Calculated properties

WF6 adsorbed on GaN(10-10), with one F on each top Ga and one H on each top N, coverage 1.01 per nm², intact
functional: r²SCAN+rVV10
closest nonbonded contact between adsorbate W and surface H: 3.31 Å
largest Δd(W-F) on adsorption: 0.023 Å